DFT results

[PBEsol] ScBN2 (P3m1): hole mass (harmonic mean over directions) = 0.961 m_e
[PBEsol] UNa₄O₅ (I4/m), [001] axis strained by +2.25%, remaining dimensions unchanged: lowest optical phonon at the zone centre (negative if imaginary) = 108.4 cm⁻¹, mean electronic relative permittivity = 3.490, long-wavelength refractive index (mean over directions) = 1.868, birefringence (extraordinary less ordinary index) = 0.109